DFT results

the reaction MoOF4(g) + 2 H2O(g) → Mo(s) + 3/2 O2(g) + 4 HF(g) / rev-vdW-DF2 (remark: this method missed its lab check, putting depositions too far uphill) / ΔE_elec of reaction: 8.53 eV / Gibbs reaction energy at 200 °C, all gases at 1 bar each: 6.80 eV / Gibbs reaction energy at 300 °C, all gases at 1 bar each: 6.47 eV / Gibbs reaction energy at 400 °C, all gases at 1 bar each: 6.14 eV
Rh(CH2CHCH2)3(g) + 9 NH3(g) → Rh(s) + 9 HCN(g) + (33/2) H2(g) / optB88-vdW//rev-vdW-DF2 (remark: this method missed its lab check, putting depositions too far uphill) / ΔE_elec of reaction: 17.51 eV / Gibbs reaction energy at 200 °C, all gases at 1 bar each: 4.06 eV / Gibbs reaction energy at 300 °C, all gases at 1 bar each: 2.02 eV / Gibbs reaction energy at 400 °C, all gases at 1 bar each: -0.05 eV
reaction Ru(MeCp)2(g) + 24 O3(g) → Ru(s) + 12 CO2(g) + 7 H2(g) + 24 O2(g) / optB88-vdW//rev-vdW-DF2 (remark: this method missed its lab check, putting depositions too far uphill) / ΔE_elec of reaction: -80.39 eV / Gibbs reaction energy at 200 °C, all gases at 1 bar each: -92.88 eV / Gibbs reaction energy at 300 °C, all gases at 1 bar each: -95.32 eV / Gibbs reaction energy at 400 °C, all gases at 1 bar each: -97.73 eV
reaction IrCp(CO)2(g) + 5/2 N2H4(g) → Ir(s) + 5 HCN(g) + 2 CO(g) + 5 H2(g) / RPBE//rev-vdW-DF2 (remark: this method missed its lab check, putting depositions too far uphill) / ΔE_elec of reaction: 5.71 eV / Gibbs reaction energy at 200 °C, all gases at 1 bar each: -1.54 eV / Gibbs reaction energy at 300 °C, all gases at 1 bar each: -2.74 eV / Gibbs reaction energy at 400 °C, all gases at 1 bar each: -3.95 eV
net deposition reaction Mo(C6H6)2 (g) + 2 SiH2I2 (g) -> MoSi2 (s) + 2 C6H6 (g) + 4 HI (g) / r2SCAN+rVV10//rev-vdW-DF2 (remark: this method missed its lab check, putting depositions too far uphill) / ΔE_elec of reaction: -0.51 eV / Gibbs reaction energy at 200 °C, all gases at 1 bar each: -2.47 eV / Gibbs reaction energy at 300 °C, all gases at 1 bar each: -2.84 eV / Gibbs reaction energy at 400 °C, all gases at 1 bar each: -3.22 eV
the reaction 22/5 Al3Sc(s) + ScCp2Cl(g) → 33/10 Al4C3(s) + 0.03333 Sc2C3(s) + 1/3 ScCl3(s) + 5 ScH2(s) / rev-vdW-DF2 (remark: this method missed its lab check, putting depositions too far uphill) / ΔE_elec of reaction: -6.60 eV / Gibbs reaction energy at 200 °C, all gases at 1 bar each: -5.93 eV / Gibbs reaction energy at 300 °C, all gases at 1 bar each: -5.55 eV / Gibbs reaction energy at 400 °C, all gases at 1 bar each: -5.18 eV
reaction 1/2 [CoCl2]2(g) + 6 SiH3Cl(g) → CoSi2(s) + 4 SiCl2(g) + 9 H2(g) / optB88-vdW//rev-vdW-DF2 (remark: this method missed its lab check, putting depositions too far uphill) / ΔE_elec of reaction: 1.71 eV / Gibbs reaction energy at 200 °C, all gases at 1 bar each: -2.27 eV / Gibbs reaction energy at 300 °C, all gases at 1 bar each: -3.00 eV / Gibbs reaction energy at 400 °C, all gases at 1 bar each: -3.74 eV
reaction Ir(acac)3(g) + Al(CH3CH(CH2)CH3)3(g) → IrAl(s) + 9/2 CH2CCHCCH(g) + 3/2 CO2(g) + 3 CO(g) + 15 H2(g), acac: acetylacetonate / optB88-vdW//rev-vdW-DF2 (remark: this method missed its lab check, putting depositions too far uphill) / ΔE_elec of reaction: 26.10 eV / Gibbs reaction energy at 200 °C, all gases at 1 bar each: 6.95 eV / Gibbs reaction energy at 300 °C, all gases at 1 bar each: 3.75 eV / Gibbs reaction energy at 400 °C, all gases at 1 bar each: 0.54 eV